[r2SCAN+rVV10] (101)-oriented alpha-cristobalite SiO2 with 4.9 Q3 Si-OH surface sites per nm², band of the antisymmetric deformation of CH3 bonded to C (2 modes per cell) at the reacting site after the step O-MoCl4* + AlEt3 → O-MoEtCl3* + AlEt2Cl (earlier: MoCl5 binds at O-H and loses Cl as HCl), cell covering 1.6 square nanometres (remark: such values missed their lab check in r2SCAN+rVV10; the product may have lower forms): harmonic wavenumber (intensity-weighted mean) = 1473 cm-1, harmonic wavenumber with D in place of H = 1060 cm-1